crystal, space group, theory, result, observed
AlInCd4Mg12Tl2Se18, "Pm, monoclinic", r²SCAN, calculated density 4.34 g/cm³; formation energy ΔEcp relative to the most competing phases 33 meV atom⁻¹; crystal binding energy relative to isolated atoms 3.27 eV atom⁻¹, -
Ir2FrB2, "I4/mmm, tetragonal", r2SCAN+rVV10, calculated density 10.02 g/cm³; formation energy ΔEcp relative to the most competing phases -31 meV atom⁻¹; electronic density of states at the Fermi level N(EF) 0.27 per eV per atom, -
In3AsSe6, "P-1, triclinic", r2SCAN+rVV10, calculated density 5.44 g/cm³; formation energy ΔEcp relative to the most competing phases 35 meV atom⁻¹; crystal binding energy relative to isolated atoms 3.23 eV atom⁻¹, -
Al3IrTa2, "R-3m, rhombohedral", r²SCAN, calculated density 11.50 g/cm³; formation energy ΔEcp relative to the most competing phases 23 meV atom⁻¹; crystal binding energy relative to isolated atoms 6.26 eV atom⁻¹; electronic density of states at the Fermi level N(EF) 0.56 per eV per atom, -
NiTa, "P4/nmm, tetragonal", r²SCAN, calculated density 13.96 g/cm³; formation energy ΔEcp relative to the most competing phases 46 meV atom⁻¹; crystal binding energy relative to isolated atoms 6.55 eV atom⁻¹; electronic density of states at the Fermi level N(EF) 0.52 per eV per atom, -
CsPr5Ru9Ir3Si10Bi2, "Pmm2, orthorhombic", r²SCAN, calculated density 8.61 g/cm³; formation energy ΔEcp relative to the most competing phases 61 meV atom⁻¹; electronic density of states at the Fermi level N(EF) 0.48 per eV per atom, -
GaCuAgBS4, "P2221, orthorhombic", r2SCAN+rVV10, calculated density 4.57 g/cm³; formation energy ΔEcp relative to the most competing phases 49 meV atom⁻¹; crystal binding energy relative to isolated atoms 4.11 eV atom⁻¹, -
Mo8IrIn15O48, "Fmm2, orthorhombic", r2SCANh, calculated density 6.59 g/cm³, -
AlFeW10, "P3m1, trigonal", r²SCAN, calculated density 17.14 g/cm³; formation energy ΔEcp relative to the most competing phases 91 meV atom⁻¹; crystal binding energy relative to isolated atoms 7.28 eV atom⁻¹; electronic density of states at the Fermi level N(EF) 0.43 per eV per atom, -
Hf2MgLiB6, "P-3m1, trigonal", r²SCAN, calculated density 6.90 g/cm³; formation energy ΔEcp relative to the most competing phases 17 meV atom⁻¹; crystal binding energy relative to isolated atoms 6.02 eV atom⁻¹; electronic density of states at the Fermi level N(EF) 0.06 per eV per atom, -
CoCu2Ge, "Pmmn, orthorhombic", r²SCAN, calculated density 8.96 g/cm³; formation energy ΔEcp relative to the most competing phases 141 meV atom⁻¹; crystal binding energy relative to isolated atoms 4.01 eV atom⁻¹; electronic density of states at the Fermi level N(EF) 0.35 per eV per atom, -
Cr2MnC2, Cmcm, GGA-PBEsol, calculated density 7.11 g/cm³; formation energy ΔEcp relative to the most competing phases 42 meV atom⁻¹; electronic density of states at the Fermi level N(EF) 0.86 per eV per atom, -
Sc2Nb3Si4, Cmcm, r²SCAN, calculated density 5.38 g/cm³; formation energy ΔEcp relative to the most competing phases 175 meV atom⁻¹; crystal binding energy relative to isolated atoms 5.81 eV atom⁻¹; electronic density of states at the Fermi level N(EF) 0.35 per eV per atom, -
Au2NbTi2, "I4/mmm, tetragonal", optB86b-vdW, calculated density 11.41 g/cm³; electronic density of states at the Fermi level N(EF) 1.16 per eV per atom, -
Co5Mg2SiB2, "P4/mbm, tetragonal", r²SCAN, calculated density 6.42 g/cm³; formation energy ΔEcp relative to the most competing phases -44 meV atom⁻¹; crystal binding energy relative to isolated atoms 4.69 eV atom⁻¹; electronic density of states at the Fermi level N(EF) 0.22 per eV per atom, -
hafnium monosilicide (HfSi), "Cmcm, orthorhombic", r²SCAN, calculated density 10.17 g/cm³; formation energy ΔEcp relative to the most competing phases -81 meV atom⁻¹; crystal binding energy relative to isolated atoms 6.37 eV atom⁻¹; electronic density of states at the Fermi level N(EF) 0.22 per eV per atom, HfSi (Pnma): density = 10.28 g/cm³ (X-ray)